DFT results

We ran evGW0@PBEsol on Zn3STe2 (Imm2) and found that its calculated E_g is 2.06 eV.
We ran hybrid DFT (HSE06) on AlInMgO4 (R3m, No. 160) (+2% uniaxial strain along [0001], other dimensions held) and found that its calculated E_g is 4.15 eV.
When ordered GaTe0.5S0.5 (P-3m1, No. 164) (+2.25% shear strain between [1-100] and [0001]) is calculated with GW (G0W0@PBEsol), the calculated E_g is 1.51 eV.
We ran DFT (LDA) on Mo2TiS4Se2 (P-3m1, No. 164) and found that its calculated E_g is 0.00 eV.
When ordered K0.75Rb0.25I (Cmmm, No. 65) is calculated with hybrid DFT (HSE06), the calculated E_g is 4.99 eV.
We ran SCAN+rVV10 on InYBr6 (C2, No. 5) and found that its calculated E_g is 3.05 eV.
When Nb2Sc5O12 (C2/m, No. 12) (-1.5% biaxial strain in the (100) plane, other dimensions held) is calculated with hybrid DFT (HSE06), the calculated E_g is 0.00 eV.
We ran PBEsol+SOC on CuRuHf2 (Fm-3m, No. 225) and found that its calculated E_g is 0.00 eV.